{"compound": "MoReS4", "space_group": "Pmma", "method": "optB88-vdW", "density of states within about 0.4 eV of the Fermi energy [states/eV per atom]": 0.416}
{"compound": "Ti (titanium)", "space_group": "No. 191", "system": "(0001) slab, 7.5 Å film", "method": "DFT (PBEsol)", "density of states within about 0.2 eV of the Fermi energy [states/eV per atom]": 1.538}
{"compound": "Co3PtSi4", "space_group": "No. 146", "method": "GFN1-xTB (tight binding)", "average volume per atom [Å^3/atom]": 12.6}
{"compound": "Sc2O3 (scandium oxide)", "space_group": "No. 167", "method": "DFT (PBEsol)", "calculated VBM–CBM gap [eV]": 4.21, "lab value": "Sc2O3 (cubic, Ia-3): band gap 6.0 eV"}
{"compound": "wolframite-type ScTaO4", "space_group": "P2/c", "method": "MACE-MPA-0 (machine-learned potential)", "average volume per atom [Å^3/atom]": 12.0}
{"compound": "2H-silicon carbide(10-10) surface", "space_group": "No. 186", "system": "5.3 Å film, hydrogen-capped", "method": "DFT (r2SCAN)", "IP [eV]": 5.26}
{"compound": "HfTi3Si3Ge", "space_group": "Pm", "system": "Mo substituting for Ti (site 3 of 3), 1 in 12", "method": "DFT (PBE)", "density of states within about 0.4 eV of the Fermi energy [states/eV per atom]": 0.439}
{"compound": "SrRh2Ge2(101) surface", "space_group": "No. 139", "system": "7.9 Å film", "method": "DFT (PBE)", "work function Φ [eV]": 4.24}